Computed values

thermal ALD of HfN on Hf/N-terminated HfN(100) from Hf(N(CH3)2)4, then (CH3)3CNH2, doses: 10 Pa for 2 s then 100 Pa for 10 s, with 5 s purges
functional: a mean-field microkinetic model on r2SCAN+rVV10//rev-vdW-DF2 (worse than guessing on published processes)
remark: this model missed its lab check; the model lacks some of a nitride's states, so a lack of growth may be false; growth from the precursor alone may be false; the model has no sink for the precursor's carbon, so any that stays limits growth; no growth of HfN, with solid C favoured; that may be false, as this functional puts deposition too far uphill
net Hf growth per cycle (200 °C): 0.00 atoms/nm²
net N growth per cycle (200 °C): 0.00 atoms/nm²
net Hf growth per cycle (300 °C): 0.00 atoms/nm²
net N growth per cycle (300 °C): 0.00 atoms/nm²
net Hf growth per cycle (400 °C): 0.00 atoms/nm²
net N growth per cycle (400 °C): 0.00 atoms/nm²